Computed values

Calculations on cubic HfO2 (external pressure of 6 GPa) with PBE yield a hole conductivity effective mass (directional harmonic mean) of 0.732 m_0.
With r²SCAN, we obtain for a free-standing 2D crystal of Al6Se5S (remark: doubtful) a hole conductivity effective mass (directional harmonic mean) of 2.546 m_0.
Calculations on AuScO2 in P6_3/mmc, #194 ((0001)-plane biaxial strain: +1.5%) with GLLB-SC yield a hole conductivity effective mass (directional harmonic mean) of 0.834 m_0.
With rev-vdW-DF2, we obtain for AlN in P-6m2 (remark: doubtful) a hole conductivity effective mass (directional harmonic mean) of 0.498 m_0.
With revTPSS, we obtain for ScIn2YN4 in C2/m, #12 (remark: doubtful) a hole conductivity effective mass (directional harmonic mean) of 0.412 m_0.
With rev-vdW-DF2, we obtain for ZnCl2 in R-3m, #166 (same cell size and shape as MnCl2) (remark: doubtful) a hole conductivity effective mass (directional harmonic mean) of 1.719 m_0.
Calculations on ordered Ba0.5Sr0.5HfO3 in P4/mmm, #123 (+1.5% [110]/[001] shear strain) with GLLB-SC (remark: doubtful) yield a hole conductivity effective mass (directional harmonic mean) of 1.468 m_0.
With PBE, we obtain for BVO4 in I-4, #82 (external pressure of 2 GPa) (remark: doubtful) a hole conductivity effective mass (directional harmonic mean) of 2.666 m_0.